Calculated properties

[HSE06+SOC] AlxGa1−xAs (x = 0.375)/In0.0625Al0.9375As0.9375P0.0625 heterojunction, (001) orientation, at the in-plane lattice constant of GaAs: barrier height for electrons going from the first layer to the second layer = -0.198 eV, barrier height for holes going from the first layer to the second layer = 0.317 eV, computed band gap E_g of the first layer = 1.81 eV, computed band gap E_g of the second layer = 1.93 eV
[a dielectric-dependent hybrid+SOC] β-AlGaO3/β-AlxIn1−xGaO3 (x = 0.75) heterojunction, (001) orientation, at the in-plane lattice constant of β-AlGaO3: barrier height for electrons going from the first layer to the second layer = -0.576 eV, computed band gap E_g of the first layer = 6.35 eV, computed band gap E_g of the second layer = 5.63 eV
[HSE06+SOC] In0.6875Ga0.3125As0.5625Sb0.4375/Al0.1875Ga0.8125Sb on GaSb(001): barrier height for electrons going from the first layer to the second layer = 0.767 eV, barrier height for holes going from the first layer to the second layer = -0.144 eV, computed band gap E_g of the first layer = 0.178 eV, computed band gap E_g of the second layer = 0.800 eV
[HSE06+SOC] Zn0.8125Cd0.125Mg0.0625S0.3125Te0.6875/Al0.4375Ga0.5625As0.3125Sb0.6875 heterojunction, (110) orientation, at the in-plane lattice constant of Hg0.25Mg0.75Se (remark: this method failed a lab check: barrier for electrons): barrier height for electrons going from the first layer to the second layer = 0.301 eV
[HSE06+SOC] InxGa1−xP (x = 0.8125)/In0.6875Al0.3125As0.875P0.125 heterojunction, (001) orientation, at the in-plane lattice constant of In0.625Al0.375As: barrier height for electrons going from the first layer to the second layer = -0.0437 eV, barrier height for holes going from the first layer to the second layer = -0.132 eV, computed band gap E_g of the first layer = 1.28 eV, computed band gap E_g of the second layer = 1.10 eV
[HSE06+SOC] Hg0.5625Zn0.1875Cd0.25S0.75Se0.25/Hg0.0625Zn0.125Cd0.8125Se heterojunction, (001) orientation, at the in-plane lattice constant of InP: barrier height for electrons going from the first layer to the second layer = 0.458 eV, barrier height for holes going from the first layer to the second layer = -0.166 eV, computed band gap E_g of the first layer = 0.985 eV, computed band gap E_g of the second layer = 1.28 eV
[HSE06+SOC] Al0.6875Ga0.3125As0.875P0.125/AlAs0.6875P0.3125 on AlAs0.6875P0.3125(001): barrier height for electrons going from the first layer to the second layer = -0.206 eV, barrier height for holes going from the first layer to the second layer = 0.292 eV, computed band gap E_g of the first layer = 1.92 eV, computed band gap E_g of the second layer = 2.01 eV
[HSE06+SOC] In0.5625Ga0.4375As0.125P0.875/GaAs heterojunction, (001) orientation, at the in-plane lattice constant of GaAs: barrier height for electrons going from the first layer to the second layer = -0.0519 eV, barrier height for holes going from the first layer to the second layer = -0.318 eV, computed band gap E_g of the first layer = 1.67 eV, computed band gap E_g of the second layer = 1.30 eV
[HSE06+SOC] Si1−xGex (x = 0.90625)/Cd0.0625Mg0.9375S0.75Se0.25 heterojunction, (110) orientation, at the in-plane lattice constant of GaAs (remark: this method failed a lab check: barrier for electrons): barrier height for electrons going from the first layer to the second layer = 0.345 eV
[HSE06+SOC] Si0.6875Ge0.25Sn0.0625/Si1−xSnx (x = 0.09375) heterojunction, (110) orientation, at the in-plane lattice constant of Si0.5Ge0.5: barrier height for electrons going from the first layer to the second layer = -0.118 eV, barrier height for holes going from the first layer to the second layer = 0.0803 eV, computed band gap E_g of the first layer = 0.901 eV, computed band gap E_g of the second layer = 0.863 eV
[HSE06+SOC] InAs/In0.25Al0.25Ga0.5As0.5625Sb0.4375 heterojunction, (001) orientation, at the in-plane lattice constant of InP: barrier height for electrons going from the first layer to the second layer = 0.746 eV, barrier height for holes going from the first layer to the second layer = -0.194 eV, computed band gap E_g of the first layer = 0.319 eV, computed band gap E_g of the second layer = 0.871 eV
[HSE06+SOC] InxAl1−xAs (x = 0.0625)/GaAs heterojunction, (001) orientation, at the in-plane lattice constant of GaAs: barrier height for electrons going from the first layer to the second layer = -0.116 eV, barrier height for holes going from the first layer to the second layer = -0.503 eV, computed band gap E_g of the first layer = 1.92 eV, computed band gap E_g of the second layer = 1.30 eV
[HSE06+SOC] ZnO/CdxZn1−xO (x = 0.125) heterojunction, (10−10) orientation, at the in-plane lattice constant of ZnO: barrier height for electrons going from the first layer to the second layer = -0.275 eV, computed band gap E_g of the first layer = 2.47 eV, computed band gap E_g of the second layer = 2.15 eV
[HSE06+SOC] AlxGa1−xN (x = 0.6875)/AlxGa1−xN (x = 0.4375) heterojunction, (0001) orientation, at the in-plane lattice constant of AlN: barrier height for electrons going from the first layer to the second layer = -0.343 eV, computed band gap E_g of the first layer = 4.80 eV, computed band gap E_g of the second layer = 4.26 eV
[HSE06+SOC] Si1−xGex (x = 0.375)/Si1−xSnx (x = 0.09375) heterojunction, (001) orientation, at the in-plane lattice constant of Si0.5Ge0.5: barrier height for electrons going from the first layer to the second layer = -0.123 eV, barrier height for holes going from the first layer to the second layer = 0.0425 eV, computed band gap E_g of the first layer = 0.920 eV, computed band gap E_g of the second layer = 0.839 eV
[HSE06+SOC] In0.25Al0.625Ga0.125Sb/InAs0.5625Sb0.4375 on InAs0.5625Sb0.4375(110) (remark: a layer has next to no gap): barrier height for electrons going from the first layer to the second layer = -1.18 eV, barrier height for holes going from the first layer to the second layer = 0.0261 eV, computed band gap E_g of the first layer = 1.18 eV, computed band gap E_g of the second layer = 0.0204 eV